DFT results

Task: estimate the RPBE result for a pseudomorphic Ag overlayer on clean cubic TaN(100) (remark: the same calculation in r2SCAN+rVV10 missed its lab check on wetting; a layer relaxed to another structure in this method; includes a change of the substrate itself; a soft, vacancy-free slab, unlike the real crystal).
Answer: differential formation energy per atom of monolayer 3 (reference: unstrained bulk metal) -0.03 eV